Simulation summary

Formula; Symmetry; System; Theory; Remark; Result
amorphous gallium zinc oxide with an atomic Ga:Zn ratio of 1:1; -; O atom (bonded to 2 Ga and 1 Zn at 1.84 to 1.89 Å), defect-free, quenched sample 1; r²SCAN with semicore states; "such values missed their lab check; a learned potential made the glass"; quadrupole coupling C_Q of ¹⁷O 5.88 MHz
OH-functionalized amorphous SiO₂ at 4.1 OH/nm²; -; etch step (*O)3Si(OH) + H2O(g) → (*O)2Si(OH)2 + *OH (H2O breaking the Si-O back bond, with a neighbouring group of the surface as the proton's relay), at the Si that starts bonded to O at 1.59, O at 1.62, O at 1.64 and O at 1.65 Å, whose 1.65 Å bond breaks, 1.45 nm² cell; RPBE//r²SCAN+rVV10; "not checked against measurements; one patch of a glass that a learned potential made; one site of one small amorphous model; the surface is metastable, as it has a lower form"; "adsorption energy before reaction (negative if bound) -0.35 eV; reaction energy (from the separated reactants to the product) -0.51 eV; reaction energy (from the separated reactants to the product, at the best site found) -1.04 eV"
MeOH adsorbed on Ru(0001), with a quarter layer of O in hcp hollows (2×2); -; coverage 0.99 per nm², intact; r²SCAN+rVV10; -; "net Bader charge on the adsorbate 0.07 e; work function change on adsorption -0.82 eV"
TS for gas-phase protolytic ligand exchange between RhCl(CO)₂ and (CH₃)₂NNH₂ forming Rh(CH₃N(CH₃)NH)(CO)₂ with release of HCl; -; singlet path; ωB97X-D3(BJ); -; "H-Cl distance (forming bond) 1.79 Å; H-Cl Mayer bond order (forming bond) 0.41"
InGaZnO₄ in a low-density amorphous state at 4.75 g/cm³; -; "Ga atom (neighbours O at 1.82, 1.83 and 1.90 Å; nearest metal In at 2.99 Å; 1.85 Å from the defect) at an O vacancy (charge +1; the missing O was bonded to 1 In and 1 Ga; nearest metals Ga at 1.9 Å, In at 1.9 Å, In at 3.2 Å, Zn at 3.5 Å and Zn at 3.9 Å)"; r2SCAN; "not checked against measurements; a learned potential made the glass; this method's Ga and In couplings were 30 to 70% too small in two measured radicals; the isotropic part lacks core polarization; this form is never the stable one in HSE06"; "isotropic ⁶⁹Ga hyperfine coupling 994 MHz; principal ⁶⁹Ga hyperfine value (smallest in size) 940 MHz; principal ⁶⁹Ga hyperfine value (middle in size) 942 MHz; principal ⁶⁹Ga hyperfine value (largest in size) 1100 MHz"
gas-phase dissociative ionization e⁻ + TeH(OMe) → Te(OMe)⁺ + H + 2 e⁻; -; -; PBE0-D3(BJ)//ωB97X-D3(BJ); not checked against measurements; thermochemical threshold energy at 0 K 10.84 eV
Os; P63/mmc; free-standing 1.16 nm diameter [10-10] nanowire, 36 atoms per repeat; r2SCAN; "magnetic here, unlike the bulk, perhaps spuriously; functionals differ widely on its moments"; "largest atomic magnetic moment 0.68 μB; lowest atomic magnetic moment (negative if opposed to the largest) -0.05 μB; net sum of the atomic magnetic moments (per 36-atom cell) 4.84 μB"
amorphous Si3N4 with 4.3 NH2 and 4.3 NH per nm²; -; "reaction [C11H19O2]* + HfCl4 → Cl* + [C11H19O2]HfCl3 at a full inhibitor layer of 2,2,6,6-tetramethyl-3,5-heptanedione (enol) (bound by Hthd + NH2* → C11H19O2* + NH3; 1.7 per nm²), 1.16 nm² cell"; r²SCAN+rVV10; "not checked against measurements; from a constrained structure, not a true saddle; its edge-sharing tetrahedra may be unusually reactive; one patch of a glass that a learned potential made; the slab has a lower form"; "transition-state energy (relative to the separated reactants) 2.67 eV; activation barrier (from the adsorbed state) 3.09 eV"
amorphous indium gallium oxide with an atomic In:Ga ratio of 1:2; -; "O atom (neighbours Ga at 1.94 Å (which has 5 O), Ga at 2.10 Å (6 O), In at 2.25 Å (5 O), In at 2.28 Å (3 O); 2.38 Å from the defect) at an O vacancy holding one H (charge 0; as H on metal; the missing O was bonded to 2 In and 1 Ga; nearest metals Ga at 1.8 Å, In at 2.2 Å, In at 2.3 Å, Ga at 3.0 Å and Ga at 3.4 Å)"; HSE06 on r²SCAN geometries; "not checked against measurements; a learned potential made the glass; this form is never the stable one in HSE06"; "isotropic ¹⁷O hyperfine coupling -26.0 MHz; principal ¹⁷O hyperfine value (smallest in size) -17.2 MHz; principal ¹⁷O hyperfine value (middle in size) -17.6 MHz; principal ¹⁷O hyperfine value (largest in size) -43.3 MHz"
tetragonal (P42/nmc) ZrO2 with Mg on 3.12% of the cation sites and compensating vacancies on 1.56% of the O sites; -; clamped to the polar phase's (111) plane at 0% biaxial strain, in its own lowest orientation, one quasi-random Zr31MgO63 cell; r²SCAN+rVV10; -; "effective coordination number of Mg 4.9; mean bond length of Mg 2.085 Å; effective coordination number of Zr 6.7; mean bond length of Zr 2.154 Å; effective coordination number of O 3.4; mean bond length of O 2.153 Å"
interstitial H at the coincidence interface of NiAl(110) with Si-terminated 3C-SiC(111); -; one solute atom per 1.16 nm², matched at 10:14 surface cells, rotated by 10.9°, SiC strained by 1.4% and -0.6%; PBEsol; "not checked against measurements; an idealized interface, with no sites tried inside the SiC"; segregation energy from an interstitial site in bulk NiAl (negative if bound) (most stable site) -0.59 eV
charge-compensated Gd/Ga co-doped polar orthorhombic Hf₀.₅Zr₀.₅O₂ (Pca2_1) with Gd on 6.25% and Ga on 6.25% of cation sites and vacancies on 3.12% of O sites; -; stress-free, one quasi-random Hf14Zr14Gd2Ga2O62 cell, lowest unconstrained path found for polarization reversal in 32 formula units; r2SCAN; "not checked against measurements; may be too low"; switching barrier 60.4 meV per formula unit